| Crystal | Space group | Case | lab value | Theory | Result |
|---|---|---|---|---|---|
| ReVS2Se2 | P3m1 | - | - | PBE+D3(BJ) | density 7.292 g/cm³; mean distance to the nearest neighbour 2.406 Å; lattice constant a 3.255 Å; lattice constant c 11.40 Å; mean distance from the Re site to its 6 nearest neighbours 2.451 Å |
| KRe2S6 | Fd-3m | - | - | DFT-PBE | density 4.305 g/cm³; mean distance to the nearest neighbour 2.501 Å; lattice constant a 12.30 Å; mean distance from the Re site to its 6 nearest neighbours 2.348 Å |
| MgCu4Sn | F-43m | +1% uniaxial strain along [110] | - | DFT-r2SCAN | density 7.678 g/cm³; mean distance to the nearest neighbour 2.603 Å; shortest distance from Sn to its first shell of neighbours 2.888 Å; longest distance from Sn to its first shell of neighbours 3.040 Å; mean transverse strain -0.235 % |
| Ti2CO6 | C222 | - | - | DFT-PBE | density 2.438 g/cm³; mean distance to the nearest neighbour 1.579 Å; lattice constant a 5.482 Å; lattice constant b 8.751 Å; lattice constant c 5.785 Å; mean distance from the C site to its 4 nearest neighbours 1.388 Å |
| TiZrSr2O6 | P4mm | - | - | DFT-PBE | density 5.015 g/cm³; mean distance to the nearest neighbour 2.094 Å; lattice constant a 5.696 Å; lattice constant c 4.187 Å; mean distance from the Sr site to its 4 nearest neighbours 2.697 Å |
| aluminium phosphide | R-3m | - | AlP (cubic, F-43m): density = 2.4 g/cm³ (300 K) | PBE+D3(BJ) | density 2.312 g/cm³; mean distance to the nearest neighbour 2.299 Å; lattice constant a 3.838 Å; lattice constant c 19.57 Å; mean distance from the Al site to its 4 nearest neighbours 2.428 Å |
| Hf3NbN2 | Amm2 | - | - | DFT-PBEsol | density 12.48 g/cm³; mean distance to the nearest neighbour 2.174 Å; lattice constant a 3.190 Å; lattice constant b 7.478 Å; lattice constant c 7.324 Å; mean distance from the Nb site to its 3 nearest neighbours 2.167 Å |
| Al13Co2Ge | Amm2 | - | - | DFT-PBE | density 3.617 g/cm³; mean distance to the nearest neighbour 2.628 Å; lattice constant a 9.639 Å; lattice constant b 5.412 Å; lattice constant c 9.526 Å; mean distance from the Ge site to its 12 nearest neighbours 2.887 Å |
| Tl3Hf4 | P6/mmm | - | - | DFT-PBEsol | density 14.52 g/cm³; mean distance to the nearest neighbour 2.854 Å; lattice constant a 5.696 Å; lattice constant c 5.401 Å; mean distance from the Tl site to its 12 nearest neighbours 3.064 Å |
| TiBa2SiO6 | Fm-3m | - | - | DFT-r2SCAN | density 6.322 g/cm³; mean distance to the nearest neighbour 2.055 Å; lattice constant a 7.771 Å; mean distance from the Ba site to its 12 nearest neighbours 2.749 Å |
| Mn4LiNaS8 | F-43m | +0.5% biaxial strain in the (110) plane | - | DFT-PBEsol | density 3.451 g/cm³; mean distance to the nearest neighbour 2.336 Å; shortest distance from Na to its first shell of neighbours 2.469 Å; longest distance from Na to its first shell of neighbours 2.477 Å; strain normal to the (110) plane -0.600 % |
| thallium gallium selenide | P-6m2 | - | TlGaSe2 (C2/c): density = 6.4 g/cm³ | PBE+D3(BJ) | density 6.495 g/cm³; mean distance to the nearest neighbour 2.595 Å; lattice constant a 3.950 Å; lattice constant c 16.35 Å; mean distance from the Tl site to its 4 nearest neighbours 2.735 Å |
| arsenic | Pm-3m | - | As (trigonal, R-3m): density = 5.7 g/cm³ (298 K) | DFT-r2SCAN | density 6.277 g/cm³; mean distance to the nearest neighbour 2.706 Å; lattice constant a 2.706 Å; mean distance from the As site to its 6 nearest neighbours 2.706 Å |
| ScBN2 | Aem2 | - | - | r2SCAN+rVV10 | density 3.573 g/cm³; mean distance to the nearest neighbour 1.601 Å; lattice constant a 6.635 Å; lattice constant b 5.028 Å; lattice constant c 4.669 Å; mean distance from the Sc site to its 3 nearest neighbours 2.136 Å |
| PbGe3O8 | Immm | - | - | DFT-PBEsol | density 7.229 g/cm³; mean distance to the nearest neighbour 1.919 Å; lattice constant a 6.044 Å; lattice constant b 6.409 Å; lattice constant c 6.559 Å; mean distance from the Ge site to its first shell of neighbours 1.914 Å |
| CdO | F-43m | +0.75% biaxial strain in the (001) plane | unstrained CdO (cubic, Fm-3m): density = 8.192 g/cm³ | DFT-PBEsol | density 6.524 g/cm³; mean distance to the nearest neighbour 2.198 Å; shortest distance from O to its first shell of neighbours 2.198 Å; longest distance from O to its first shell of neighbours 2.198 Å; strain normal to the (001) plane -1.362 % |
| AlCu2Ag | F-43m | - | - | DFT-PBE | density 7.716 g/cm³; mean distance to the nearest neighbour 2.636 Å; lattice constant a 6.087 Å; mean distance from the Al site to its 8 nearest neighbours 2.636 Å |
| ordered InP0.25As0.75 | R3m | - | - | DFT-PBEsol | density 5.391 g/cm³; mean distance to the nearest neighbour 2.602 Å; lattice constant a 4.272 Å; lattice constant c 41.81 Å; mean distance from the In site to its 4 nearest neighbours 2.615 Å |
| TiPtSi | F-43m | - | - | DFT-PBEsol | density 9.053 g/cm³; mean distance to the nearest neighbour 2.527 Å; lattice constant a 5.837 Å; mean distance from the Pt site to its 8 nearest neighbours 2.527 Å |
| PbCP2H5I3 | Amm2 | - | - | DFT-r2SCAN | density 3.632 g/cm³; mean distance to the nearest neighbour 1.893 Å; lattice constant a 7.132 Å; lattice constant b 9.184 Å; lattice constant c 9.309 Å; mean distance from the Pb site to its 2 nearest neighbours 3.049 Å |
| HgCuO2 | P3m1 | - | - | DFT-PBEsol | density 9.023 g/cm³; mean distance to the nearest neighbour 1.986 Å; lattice constant a 3.241 Å; lattice constant c 5.992 Å; mean distance from the Cu site to its 4 nearest neighbours 1.947 Å |
| Ga2AlLaS6 | P4/mmm | - | - | DFT-PBEsol | density 3.946 g/cm³; mean distance to the nearest neighbour 2.569 Å; lattice constant a 4.423 Å; lattice constant c 10.71 Å; mean distance from the Al site to its 12 nearest neighbours 3.609 Å |
| WReS2Te2 | P-6m2 | - | - | rev-vdW-DF2 | density 8.819 g/cm³; mean distance to the nearest neighbour 2.570 Å; lattice constant a 3.403 Å; lattice constant c 12.94 Å; mean distance from the Re site to its 6 nearest neighbours 2.423 Å |
| gold | Im-3m | - | Au (fc cubic, Fm-3m): density = 19.3 g/cm³ (293 K) | DFT-PBE | density 18.14 g/cm³; lattice constant a 3.304 Å |